Simulation summary

| Compound | Symmetry | System | Functional | Softest optical mode frequency at q = 0 (negative if unstable) [cm^-1] |
|---|---|---|---|---|
| niobium monophosphide (NbP) | I4_1md, No. 109 | (001) biaxial strain, ε = -0.5% | DFT (PBEsol) | 185.8 |